Simulation summary

the reaction HCOOH* → HCO* + OH* on Mo(110) precovered with 2.9 (CH3)3CN per nm², 1.75 nm² cell
functional: r2SCAN+rVV10//rev-vdW-DF2
remark: the same calculation in rev-vdW-DF2 missed its lab check on clean surfaces' barriers; the clean surface's cell may differ in width
energy of the transition state less that on the clean surface, both relative to the gas: 0.46 eV

reaction HI* → H* + I* on Ru(0001) precovered with 1.3 hfac per nm², 1.59 nm² cell, hfac: hexafluoroacetylacetonate
functional: rev-vdW-DF2
remark: this method missed its lab check on clean surfaces' barriers; the clean surface's value is doubtful; the saddle is mainly another motion than the bond's breaking; the clean surface's cell may differ in width
energy of the transition state less that on the clean surface, both relative to the gas: -0.18 eV

the reaction Ti(N(CH3)2)2Cl2* → Ti(N(CH3)2)Cl2* + N(CH3)2* on Si-terminated C54-TiSi2(111) precovered with 5.1 I per nm², 1.36 nm² cell
functional: optB88-vdW//rev-vdW-DF2
remark: the same calculation in rev-vdW-DF2 missed its lab check on clean surfaces' barriers; the surface itself rearranges; only an estimate, as no saddle converged; it binds differently on the clean surface
energy of the transition state less that on the clean surface, both relative to the gas: 1.56 eV

reaction Rh(EtCp)(chd)* + O* → Rh(cyclo[C(CHCH3)CHCHCHCH])(chd)* + OH* on Rh(111) precovered with 7.6 O per nm², 1.57 nm² cell, chd: 1,3-cyclohexadiene
functional: optB88-vdW//rev-vdW-DF2
remark: the same calculation in rev-vdW-DF2 missed its lab check on clean surfaces' barriers; the layer has a lower arrangement that the search missed; the layer rearranges into a lower form than its reference; the search may have missed a lower arrangement of the layer; it binds differently on the clean surface; the clean surface's cell may differ in width
energy of the transition state less that on the clean surface, both relative to the gas: 0.72 eV

HCHO* → CH2* + O* on Ir(111) at a MeCp precoverage of 1.9 nm⁻², A = 1.61 nm²
functional: rev-vdW-DF2
remark: this method missed its lab check on clean surfaces' barriers; the clean surface's cell may differ in width
energy of the transition state less that on the clean surface, both relative to the gas: 0.09 eV

Si2H6* → SiH3SiH2* + H* on Si-precovered Co/Si-terminated CoSi(100) (13.7 Si/nm²), A = 1.17 nm²
functional: r2SCAN+rVV10//rev-vdW-DF2
remark: the same calculation in rev-vdW-DF2 missed its lab check on clean surfaces' barriers; the slab's lower magnetic state isn't used; it binds differently on the clean surface
energy of the transition state less that on the clean surface, both relative to the gas: 2.56 eV

the reaction Si2H6* → SiH3SiH2* + H* on Si-terminated tetragonal MoSi2(112) precovered with 4.0 PF3 per nm², 1.24 nm² cell
functional: RPBE//rev-vdW-DF2
remark: the layer has a lower arrangement that the search missed; the surface itself rearranges; counts from the reactant's rearranged layer; the top may be too high, as its layer is in a higher form than the reactant's; the search may have missed a lower arrangement of the layer; it binds differently on the clean surface
energy of the transition state less that on the clean surface, both relative to the gas: 0.22 eV

reaction Co(CH2CHCH2)(CO)3* → Co(CH2CHCH)(CO)3* + H* on Si-terminated CoSi2(111) precovered with 8.1 H per nm², A = 1.49 nm²
functional: r2SCAN+rVV10//rev-vdW-DF2
remark: the same calculation in rev-vdW-DF2 missed its lab check on clean surfaces' barriers; the layer has a lower arrangement that the search missed; the barrier may be far too high, as the path may not begin at the reactant's lowest pose; it binds differently on the clean surface
energy of the transition state less that on the clean surface, both relative to the gas: 0.52 eV

reaction ScCp2Cl* → ScCp2* + Cl* on Al/Sc-terminated Al3Sc(111) precovered with 15.3 Al per nm², A = 2.03 nm²
functional: optB88-vdW//rev-vdW-DF2
remark: the same calculation in rev-vdW-DF2 missed its lab check on clean surfaces' barriers; the surface itself rearranges; the layer rearranges into a higher form than its reference, and a lower one may exist; only an estimate, as no saddle converged; it binds differently on the clean surface
energy of the transition state less that on the clean surface, both relative to the gas: 0.07 eV

SiH3CH3* dissociation to CH3* and SiH3* on the Si-terminated Mo3Si(110) surface at a precoverage of 17.7 F nm⁻², A = 1.35 nm²
functional: RPBE//rev-vdW-DF2
remark: the surface itself rearranges; the layer rearranges into a higher form than its reference, and a lower one may exist; only an estimate, as no saddle converged; it binds differently on the clean surface
energy of the transition state less that on the clean surface, both relative to the gas: 4.44 eV

reaction Ni(CH2CHCH2)2* → Ni(CH2CHCH2)* + CH2CHCH2* on Ni-terminated δ-Ni2Si(100) (axes b < a < c) precovered with 6.7 CH3 per nm², A = 1.05 nm²
functional: r2SCAN+rVV10//rev-vdW-DF2
remark: the same calculation in rev-vdW-DF2 missed its lab check on clean surfaces' barriers; the layer rearranges into a higher form than its reference, and a lower one may exist; DFT didn't follow the whole path; it binds differently on the clean surface
energy of the transition state less that on the clean surface, both relative to the gas: 3.92 eV

reaction Ru(C6H6)(chd)* → Ru(cyclo[CCHCHCHCHCH])(chd)* + H* on Al-terminated RuAl(100) precovered with 22.3 Ru per nm², 1.61 nm² cell, chd: 1,3-cyclohexadiene
functional: RPBE//rev-vdW-DF2
remark: the barrier may be far too high, as the path may not begin at the reactant's lowest pose; the program warned about an electronic state; the search may have missed a lower arrangement of the layer; a lower path, on which other bonds change too, may exist; the barrier may be too low, as DFT didn't follow the whole path; it binds differently on the clean surface
energy of the transition state less that on the clean surface, both relative to the gas: -3.90 eV